Computed values

With r2SCAN+rVV10, we obtain for C₄H₆S₄ in No. 14 an energy of formation of 0.0 eV/atom.